Computed values

| Compound | System | Method | Remark | Vertical absorption energy for exciting an electron from the defect at charge -1 to the conduction band [eV] |
|---|---|---|---|---|
| m-HfO2 | Li_i, net spin 1 μB at charge 0 and 0 μB at charge -1 | HSE | one charge is never the lowest (negative U); such energies were too low in their lab check | 1.18 |